Cs2GeRnF6 [I4/mmm] | r2SCAN+rVV10 | volume: 22.1 Å³ per atom